Calculated properties

| crystal | case | functional | remark | E<sub>bind</sub> per atom, free-atom reference (positive = stable) [eV] | dissociation energy into adsorbed 3-atom and 2-atom clusters [eV] |
|---|---|---|---|---|---|
| 5-atom Co nanocluster on the CH<sub>3</sub>-capped Si(111) surface, one CH<sub>3</sub> per top Si atom | lowest-energy structure found, unreacted with the surface | r2SCAN+rVV10 | this method missed its lab check; may include a change of the surface itself; an atom lies within the surface; rests on an intact structure that is metastable against reacting with the surface | 2.82 | -2.55 |